{"compound": "monoclinic hafnium dioxide", "space_group": "P2_1/c", "system": "Nb atom occupying a Hf lattice site next to a H interstitial, charge +1, spin 1/2, about C1 symmetry, nucleus: O with 1 H at 1.91 Å, 1 Nb at 2.05 Å and 2 Hf at 2.08 to 2.14 Å, 2.05 Å from the atom with the most spin", "method": "DD-PBE0 on HSE06 geometries", "Fermi contact hyperfine coupling a_iso of ¹⁷O [MHz]": 2.06, "uniaxial hyperfine constant b of the oxygen-17 nucleus (A∥ = a + 2b) [MHz]": -4.30, "C_Q(¹⁷O) [MHz]": -1.64, "integrated spin magnetization in the atom's Voronoi volume [electrons]": 0.035}
{"compound": "monoclinic zirconium oxide", "system": "Mg atom occupying a Zr lattice site next to a Ta atom occupying a Zr lattice site, charge 0, spin 1/2, about C1 symmetry, nucleus: O with 3 Zr at 2.03 to 2.18 Å, 2.92 Å from the atom with the most spin", "method": "HSE06", "remark": "this charge is never the stable one", "Fermi contact hyperfine coupling a_iso of ¹⁷O [MHz]": -3.91, "uniaxial hyperfine constant b of the oxygen-17 nucleus (A∥ = a + 2b) [MHz]": -4.35, "C_Q(¹⁷O) [MHz]": -0.89, "EFG asymmetry parameter η": 0.54, "integrated spin magnetization in the atom's Voronoi volume [electrons]": 0.024, "atomic s spin population ρ_s (PAW sphere) [electrons]": 0.001}
{"compound": "θ-aluminium oxide", "system": "H interstitial next to a H interstitial, charge +1, spin 1/2, about C1 symmetry, nucleus: O with 3 Al at 1.78 to 1.92 Å, 2.19 Å from the atom with the most spin", "method": "DD-PBE0 on HSE06 geometries", "remark": "this charge is never the stable one", "Fermi contact hyperfine coupling a_iso of ¹⁷O [MHz]": -39.6, "uniaxial hyperfine constant b of the oxygen-17 nucleus (A∥ = a + 2b) [MHz]": -7.19, "C_Q(¹⁷O) [MHz]": 2.97, "integrated spin magnetization in the atom's Voronoi volume [electrons]": 0.040}